## OH-terminated amorphous HfO₂ (6.7 OH nm⁻²), reaction Hf(NMe2)4 → HfC8H24N4(H)* (in which the surface's O-H bond parts, with what it took from the surface in brackets; Hf(NMe2)4 = tetrakis(dimethylamido)hafnium) at a full inhibitor layer of trimethoxy(propyl)silane (bound by Si(nPr)(OMe)3 + H* → SiC5H13O2* + CH4O; 2.5 per nm²), simulation cell cross-section 1.19 nm²
r2SCAN+rVV10 results
remark: an unconfirmed saddle; one patch of a glass that a learned potential made
reacting N-H distance at the transition state: 1.33 Å
reacting O-H distance at the transition state: 1.23 Å